| formula | space group | system | functional | result |
|---|---|---|---|---|
| monoclinic CuBa3Sb2O9 | Cc | - | r2SCAN+U | ΔEf -2.27 eV per atom |
| monoclinic IrAsTe | P21/c | - | HSE | theoretical VBM–CBM gap 0.74 eV |
| orthorhombic Sn2Pd3Ni3 | Pmmm | - | r²SCAN | theoretical VBM–CBM gap 0.00 eV |
| orthorhombic manganese germanium nitride | - | - | r²SCAN | site-averaged Mn spin moment (incl. induced contributions) 4.79 μB |
| BiGaHfO5 | C2/c | - | r²SCAN | ΔE(VB1–VB2) 0.48 eV |
| rhombohedral AmSI | R-3m | - | r2SCAN+rVV10 | nearest-neighbour Am–S distance 2.75 angstrom; nearest-neighbour Am–I distance 3.28 angstrom |
| tetragonal Au3MgCa2Ge4 | P-4m2 | - | r²SCAN | reflectance trough wavelength 470 nm; reflectance R(λ_dip) 43 % |
| monoclinic MgCuCl3 | P21/m | - | r2SCAN+rVV10 | effective electron mass along a* 0.33 m₀; b-axis electron effective mass 0.34 m₀; effective mass of electrons along the crystallographic c axis 0.49 m₀ |
| cubic SnBa2 | Fm-3m | 119Sn Mössbauer spectrum | r²SCAN | isomeric shift of Sn referred to CaSnO3 or SnO2 1.85 mm/s; Mössbauer quadrupole splitting of tin 0.00 mm/s |
| monoclinic PdSe6Cl2 | P21/c | - | r2SCAN+rVV10 | compression modulus 22 GPa |
| Rb2KSbS4 | I-42m | - | r2SCAN+rVV10 | theoretical lowest direct bandgap including spin-orbit interaction 2.73 eV |
| hexagonal GaSc4GeN2 | P-6m2 | - | r²SCAN | interband ε2 at 0.5 eV 27; interband ε2 at 0.75 eV 19; interband ε2 at 1 eV 26; interband ε2 at 1.25 eV 40; interband ε2 at 1.5 eV 18; interband ε2 at 2 eV 11 |